Calculated properties

## tetragonal Sr3SiO5 (P4/ncc)
r²SCAN0, of the electrons alone, at long wavelengths results
n_max − n_min: 0.005
refraction index: 1.731
experiment: refractive index 1.795 (at 589 nm, greatest principal value)